Simulation summary

A neutral H interstitial in AuAsTe (space group No. 2) (30-atom host supercell, chemical potentials taken from the elemental phases) was studied in DFT-LDA (remark: doubtful: it includes the strain energy of another functional's geometry), where its E_f equals 0.2 eV.
Within HSE, a neutral Mg vacancy (site 1 of 2) in Mg2GeO4 (space group R-3) (42-atom cell, from the pure elements) (remark: doubtful: it includes the strain energy of another functional's geometry) is found to have an E_f of 10.6 eV.